First-principles data

AlB<sub>2</sub> (P6/mmm, no. 191) by r²SCAN+rVV10 => area-weighted mean surface energy from the Wulff construction 1.71 J m⁻², dominant facet family's share of the equilibrium crystal shape (ECS) area 45 %, flatness of the Wulff construction 1.46, elongation of the equilibrium crystal shape 1, equilibrium morphology sphericity 0.93, ΔE<sub>f</sub> (5 nm particle) 0.063 eV atom⁻¹
PuScO<sub>4</sub> (P2/c, no. 13) by r2SCAN => area-weighted mean surface energy from the Wulff construction 0.896 J m⁻², dominant facet family's share of the equilibrium crystal shape (ECS) area 54 %, flatness of the Wulff construction 1.05, elongation of the equilibrium crystal shape 1.05, equilibrium morphology sphericity 0.85, ΔE<sub>f</sub> (5 nm particle) -3.288 eV atom⁻¹
Y<sub>5</sub>Si<sub>3</sub> (P6<sub>3</sub>/mcm, no. 193) by r²SCAN+rVV10 => area-weighted mean surface energy from the Wulff construction 1.47 J m⁻², dominant facet family's share of the equilibrium crystal shape (ECS) area 24 %, flatness of the Wulff construction 1.22, elongation of the equilibrium crystal shape 1, equilibrium morphology sphericity 0.97, ΔE<sub>f</sub> (5 nm particle) -0.524 eV atom⁻¹
SbTeSe<sub>4</sub> (P2/m, no. 10) by PBEsol => area-weighted mean surface energy from the Wulff construction 0.158 J m⁻², dominant facet family's share of the equilibrium crystal shape (ECS) area 65 %, flatness of the Wulff construction 3.77, elongation of the equilibrium crystal shape 1.07, equilibrium morphology sphericity 0.68, ΔE<sub>f</sub> (5 nm particle) -0.043 eV atom⁻¹
ZrTaBe4 (F-43m) by r2SCAN => area-weighted mean surface energy from the Wulff construction 2.22 J m⁻², flatness of the Wulff construction 1, elongation of the equilibrium crystal shape 1, equilibrium morphology sphericity 0.97, ΔE<sub>f</sub> (5 nm particle) 0.091 eV atom⁻¹
LaIn4 (Cmmm) by r²SCAN+rVV10 => area-weighted mean surface energy from the Wulff construction 0.83 J m⁻², dominant facet family's share of the equilibrium crystal shape (ECS) area 27 %, flatness of the Wulff construction 1.054, elongation of the equilibrium crystal shape 1.02, equilibrium morphology sphericity 0.96, ΔE<sub>f</sub> (5 nm particle) -0.298 eV atom⁻¹
1T-ZrTe<sub>2</sub> (P-3m1, no. 164) by rVV10 => area-weighted mean surface energy from the Wulff construction 0.41 J m⁻², dominant facet family's share of the equilibrium crystal shape (ECS) area 45 %, flatness of the Wulff construction 2.43, elongation of the equilibrium crystal shape 1, equilibrium morphology sphericity 0.82, ΔE<sub>f</sub> (5 nm particle) -0.714 eV atom⁻¹
NiAs-type SnPt by r²SCAN+rVV10 => area-weighted mean surface energy from the Wulff construction 1.429 J m⁻², dominant facet family's share of the equilibrium crystal shape (ECS) area 38 %, flatness of the Wulff construction 1, elongation of the equilibrium crystal shape 1.24, equilibrium morphology sphericity 0.95, ΔE<sub>f</sub> (5 nm particle) -0.390 eV atom⁻¹
W2CuAl5 (P4/mmm) by PBEsol => area-weighted mean surface energy from the Wulff construction 2.10 J m⁻², flatness of the Wulff construction 1, elongation of the equilibrium crystal shape 1.03, equilibrium morphology sphericity 0.94, ΔE<sub>f</sub> (5 nm particle) 0.110 eV atom⁻¹
MgCu<sub>2</sub>SiTe<sub>4</sub> (I-42m, no. 121) by r2SCAN => area-weighted mean surface energy from the Wulff construction 0.40 J m⁻², dominant facet family's share of the equilibrium crystal shape (ECS) area 28 %, flatness of the Wulff construction 1.273, elongation of the equilibrium crystal shape 1, equilibrium morphology sphericity 0.94, ΔE<sub>f</sub> (5 nm particle) -0.252 eV atom⁻¹
Ni<sub>4</sub>Fe<sub>5</sub> (I4/mmm, no. 139) by r2SCAN => area-weighted mean surface energy from the Wulff construction 2.462 J m⁻², dominant facet family's share of the equilibrium crystal shape (ECS) area 44 %, flatness of the Wulff construction 1, elongation of the equilibrium crystal shape 1.02, equilibrium morphology sphericity 0.95, ΔE<sub>f</sub> (5 nm particle) 0.131 eV atom⁻¹
MoZn7 (Fm-3m) by r2SCAN (remark: with most of the surface rearranged) => area-weighted mean surface energy from the Wulff construction 1.25 J m⁻², dominant facet family's share of the equilibrium crystal shape (ECS) area 47 %, flatness of the Wulff construction 1, elongation of the equilibrium crystal shape 1, equilibrium morphology sphericity 0.95, ΔE<sub>f</sub> (5 nm particle) 0.125 eV atom⁻¹